Simulation summary

Task: estimate the r2SCAN result for Y2FeZn [P4/mmm].
Answer: log moment slope with log volume 0.92 and hydrostatic bulk modulus 62.6 GPa

Task: estimate the r2SCAN result for La5Zn3 [P4/mmm].
Answer: log moment slope with log volume 1.26 and hydrostatic bulk modulus 37.0 GPa

Task: estimate the r2SCAN result for Sc5CoNi4 [P4/mmm].
Answer: log moment slope with log volume 2.96 and hydrostatic bulk modulus 111 GPa

Q: What does r2SCAN give for Ca3Mn2Cu2P4 [P-3m1]?
A: The log moment slope with log volume is 0.40 and the hydrostatic bulk modulus is 72.6 GPa.

Task: estimate the r2SCAN result for ZnMn2S4 [Fd-3m].
Answer: log moment slope with log volume 0.49 and hydrostatic bulk modulus 83.3 GPa

Task: estimate the r2SCAN result for ScZrCoIr [F-43m].
Answer: log moment slope with log volume 1.23 and hydrostatic bulk modulus 157 GPa

Task: estimate the r2SCAN result for TaV2PtN [P4/mmm].
Answer: log moment slope with log volume 1.58 and hydrostatic bulk modulus 240 GPa

Task: estimate the r2SCAN result for NdCr2Si2 [I4/mmm] (remark: 4f moments left out).
Answer: log moment slope with log volume 0.88 and hydrostatic bulk modulus 96.7 GPa